| Compound | Symmetry | System | Method | Remark | Result |
|---|---|---|---|---|---|
| pseudomorphic Fe on monolayer h-BN | - | - | r2SCAN+rVV10 | this method missed its lab check on wetting | differential formation energy per atom of monolayer 1, unstrained bulk metal reference (wetting if negative) 1.66 eV; energy per atom to add ML 2, referenced to strain-free bulk metal 0.02 eV; energy per atom to add ML 3, referenced to strain-free bulk metal 0.09 eV; change in surface energy on adding the first monolayer, relative to the bulk metal 4.92 J/m2; Eb per atom at 1 ML vs. free atoms (positive = bound) 3.22 eV |
| monoclinic indium gallium zinc oxide | P2/m | H–vacancy complex (H_{i}–V_{Ga}), ordered cation arrangement, net magnetization 0 μB (q = 0), 1 μB (q = -1), local-minimum rather than ground-state structure for q = 0 | HISS | one charge is never the lowest (negative U); a lower electronic state was found; one charge would lose its carrier to a band | mass-weighted displacement ΔQ between charge states 0 and -1 3.73 amu^½ Å; maximum ionic displacement between the 0 and -1 charge states 0.26 Å |
| a-Al2O3 with OH coverage of 7.2 nm⁻² | - | C atom (bonded to 3 H and Al; one of 2 alike) of intact adsorbed AlHMe2, θ = 0.90 nm⁻² | r2SCAN ΔSCF on r2SCAN+rVV10 geometries | its lab check passed, but had no case like this; one small patch, and a learned potential made the glass; the surface is metastable, as it has a lower form; a bond of the surface opens | C 1s core-level binding energy (CLBE, from the surface's pre-adsorption vacuum level, aligned to one measured peak) 288.22 eV |
| Au | Fm-3m | vanadium (V, which isn't a vacancy) on Au's site next to a vacancy of Au, in the lowest form on its migration path | DFT (r2SCAN) | a doubtful electronic state; the same calculation in PBEsol missed its lab check | algebraically smallest eigenvalue of Pij, the elastic dipole tensor (positive if the crystal expands) -9.3 eV; median of the three elastic dipole tensor eigenvalues (positive when the crystal tends to expand) -9.0 eV; maximum eigenvalue of the elastic dipole tensor Pij (positive = expansive) -9.0 eV |
| surface reaction Ir(CH2CHCH2)2* + H* ⟶ Ir(CH2CHCH2)* + CH3CHCH2* on the Ir(211) slab | - | - | rev-vdW-DF2 | this method puts whole depositions too far uphill | reaction energy E_rxn, non-interacting separate adsorbates 0.11 eV |
| [MnCl4(H2O)2]⁻ dissolved in water | - | six-coordinate octahedral, quintet spin state | B3LYP-D4/C-PCM with no outer waters | - | O–H bond length for the most positively charged H 0.971 Å; zero point energy EZP 138.5 kJ mol⁻¹; manganese coordination number (CN) 6 |
| layered hexagonal GaN (constrained planar) with 33.3% of the cations replaced by Sc in complete columns along the c axis | - | relaxed lattice, Ga32Sc16N48 simulation cell | DFT (PBEsol) | not checked against measurements | E − Ewz 192.1 meV per formula unit |
| gas-phase reaction Fe(guan)3 → Fe(guan)2 + guan | - | guan: N,N'-diisopropyl-2-dimethylamidoguanidinato | r2SCAN-D4//PBE0-D3(BJ) | not checked against measurements; a ground state's spin is unsure | BDE_298 178.2 kJ mol⁻¹ |
| reaction Mo(PhEt)2* → Mo(cyclo[C(CHCH3)CHCHCHCHCH])(PhEt)* + H* on Mo(110) precovered with 4.6 O per nm² | - | 1.75 nm² cell, PhEt: ethylbenzene | harmonic transition-state theory on RPBE//rev-vdW-DF2 | may be too fast, as any rise to the separated fragments isn't counted; the reactant is unbound in this method, so this means little | log10 of the forward rate constant in s⁻¹ at 200 °C 10.4; log10 of the forward rate constant in s⁻¹ at 300 °C 10.9; log10 of the forward rate constant in s⁻¹ at 400 °C 11.3 |
| monoclinic (P21/c) HfO2 with Ti on 6.25% of the cation sites | - | clamped to the polar phase's (001) plane at -2% biaxial strain, in its own lowest orientation, one quasi-random Hf30Ti2O64 cell | r2SCAN+rVV10 | - | density ρ 10.186 g/cm^3; effective IR-active phonon frequency 359 cm-1 |
| HfO2/SiO2 bilayer on (001) silicon | - | O atom (bonded to 2 Si at 1.61 to 1.64 Å with an angle of 147°; 2.6 Å into the amorphous SiO2 from the Si/SiO2 interface at the channel's lower face) in a stack | HSE06 ΔSCF | atoms' shifts narrowly missed their lab check; one small model of the interface | O 1s photoelectron peak shift in binding energy, zeroed at the mean line within the amorphous SiO2 film on the channel's upper side 0.00 eV |
| Si(OEt)4 adsorbed on Si(100)-(2×1), with one F on each dimer atom | - | molecularly adsorbed at 0.85 per nm² | r2SCAN+rVV10 | not checked against measurements; at best metastable, as a reacted form is lower in r2SCAN+rVV10 | E_ads (negative for stable adsorption) -0.59 eV |
| orthorhombic titanium disilicide | Fddd | Si randomly substituted for Ti, 19% of Ti sites, equivalent to 6.2 per 100 total lattice sites | DFT (PBEsol) | many defects may have changed form on relaxing | rms displacement u_rms of atoms from their lattice sites 0.22 Å; largest principal strain against the perfect crystal at equal volume (in any cell, uncertain by up to 2 points) 1.7 % |
| the gas-phase dissociation Ta(NtBu)H3⁻ → TaH3 + NtBu⁻ | - | - | ωB97M-V//ωB97X-D3(BJ) | not checked against measurements | energy change on dissociation at 0 K 7.05 eV |
| gas-phase dissociative ionization e⁻ + RhCp(cod) → RhCp⁺ + cod + 2 e⁻ | - | cod: 1,5-cyclooctadiene | B2GP-PLYP-D3(BJ)//ωB97X-D3(BJ) | not checked against measurements | reaction threshold energy from thermochemistry at 0 K 10.62 eV |
| AlN(10-10), with one OH on each top Al and one H on each top N, after replacing 6.5 OH per nm² by Cl | - | reaction OH(surface) + 1/2 Cl2(g) → Cl(surface) + 1/2 O2(g) + 1/2 H2(g), 0.93 nm² cell | r2SCAN+rVV10 | not checked against measurements; the starting surface has a lower form | mean reaction energy between zero coverage and this coverage 1.49 eV |
| amorphous In-Ga-Zn oxide (In:Ga:Zn = 2:2:1) | - | O atom (bonded to 2 In, 1 Ga and 1 Zn at 1.83 to 2.42 Å), defect-free, quenched sample 5 | HSE06 on r2SCAN geometries | such values missed their lab check; a learned potential made the glass | ¹⁷O C_Q 3.04 MHz |
| hydroxylated w-ZnO(0001) with a bridging OH coverage of 5.6 nm⁻² | - | Hf atom (in C6H18HfN3; bonded to 3 N, and to 2 O of the surface) of the adsorbed product of the step O-H* + Hf(NMe2)4 → O-Hf(NMe2)3* + HNMe2, θ = 0.92 nm⁻² | PBEsol ΔSCF on r2SCAN+rVV10 geometries | its lab check passed, but had no case like this; the slab has an unscreened polarization field; the slab's own field lowers the top's lines by roughly 0.2 eV against the substrate's; its calibration, in a metal, may not carry over; the product may have lower forms; less sure for a transition metal in a compound | Hf 4f7/2 core-level binding energy (CLBE, from the surface's pre-adsorption vacuum level, aligned to one measured peak) 18.30 eV |
| amorphous indium gallium zinc oxide with an atomic ratio of In:Ga:Zn = 1:3:6 | - | O atom (neighbours Zn at 1.94 Å (which has 4 O), Zn at 2.00 Å (4 O), Zn at 2.02 Å (4 O), Zn at 2.15 Å (5 O); 2.38 Å from the defect) with the most spin in its sphere at interstitial H (charge 0; as H on metal; nearest metals Zn at 1.7 Å, Zn at 1.7 Å, Zn at 2.6 Å, Zn at 3.3 Å and Ga at 3.4 Å) | DFT (r2SCAN) | a learned potential made the glass; the structure isn't a minimum in HSE06; this form is never the stable one in HSE06 | isotropic hyperfine interaction constant of the ¹⁷O nucleus -41.0 MHz; smallest-magnitude principal value of the ¹⁷O hyperfine tensor 6.0 MHz; ¹⁷O hyperfine principal value (intermediate in magnitude) 6.0 MHz; largest-magnitude principal component of the oxygen-17 hyperfine interaction -136 MHz |
| the gas-phase dissociative electron attachment e⁻ + SiF2(SMe) → SiF2 + SMe⁻ | - | - | ωB97M-V//ωB97X-D3(BJ) | not checked against measurements | reaction threshold energy from thermochemistry at 0 K -0.34 eV |
| SiFI3(a) → SiFI2(a) + I(a) on the Si-terminated (112) face of the tetragonal polymorph of MoSi2 | - | - | rev-vdW-DF2 | - | silicon-iodine distance in the activated complex (bond being broken) 3.69 Å; magnitude of the imaginary vibrational wavenumber at the saddle point, slab kept rigid 21 cm-1; net Bader charge of the adsorbate at the transition state -0.75 e; ZPE correction to the forward barrier 0.00 eV |
| amorphous indium gallium zinc oxide with an atomic ratio of In:Ga:Zn = 4:1:1 | - | O atom (bonded to 3 In and 1 Ga; 3.12 Å from the defect) at interstitial H (charge -1; as a hydroxyl; nearest metals In at 2.3 Å, Zn at 2.4 Å, In at 2.5 Å, Zn at 2.5 Å and In at 2.7 Å) | DFT (r2SCAN) | not checked against measurements; a learned potential made the glass; it may ionize in a larger cell; metals trap two of the electrons, and in HSE06 such forms are almost never as stable as charge +1; without the cell's charged background, about 0.2 eV higher per unit of positive charge; with the core hole its sign may differ | O 1s binding energy shift without final-state effects, relative to the O average in the defect-free film 0.19 eV; initial-state contribution to the O 1s binding energy shift, referenced to the same atom with no defect present 0.04 eV |
| the aqueous cleavage of the Si-Si bond of SiH(OH)2-SiH3 (a cluster model of silicon) by water | - | 3 further explicit waters, in pure water, an alternative to the lowest path found, associative path | ωB97M-V/C-PCM//B3LYP-D4 | this method missed its lab check | ΔG‡(25 °C, largest rise from reactants or any earlier minimum) 106.1 kJ mol⁻¹ |
| second intermediate in the cleavage of the In–N bond of the InN cluster model In(OH)2(H2O)-NHIn(OH)2(H2O) by HF2⁻ in aqueous solution | - | 3 further explicit waters, etchant at 1 mol/L, a path on which the metal first binds the new group; at this point: with the bond whole and a new group other than water on the metal | B3LYP-D4/C-PCM | - | In-N bond distance (bond to the leaving group) 2.217 Å |